DFT results

Formula & Case & Theory & Remark & ⁶⁷Zn C_Q [MHz] \\
\hline
reduced-density amorphous InGaZnO$_{4}$ (ρ = 5.53 g cm⁻³) & Zn atom (bonded to 4 O; 2.89 Å from the defect) at interstitial H (charge -1; as a hydroxyl; nearest metals Ga at 2.4 Å, In at 2.8 Å, In at 2.8 Å, Ga at 2.9 Å and Zn at 2.9 Å) & HSE06 on r2SCAN geometries & such values missed their lab check; a learned potential made the glass; it may ionize in a larger cell; metals trap two of the electrons, and in HSE06 such forms are almost never as stable as charge +1; includes a lasting rearrangement of the glass; the sign means little, as η is near 1 & 19.0 \\